{"compound": "4H-SiC", "system": "defect pair of a vacancy on the silicon sublattice and sulfur at the carbon position, 4H polytype, charge 0, spin 1, on the hexagonal site of C and the hexagonal site of Si, about Cs symmetry, nucleus: Si with 4 C at 1.83 to 1.91 Å, 1.83 Å from the atom with the most spin, mean of 2 alike, the lower in isotropic coupling's size of 2 such", "method": "HSE06", "remark": "the isotropic part lacks core polarization", "isotropic ²⁹Si hyperfine coupling a [MHz]": 12.3, "axial ²⁹Si hyperfine coupling b (A∥ = a + 2b) [MHz]": -0.43}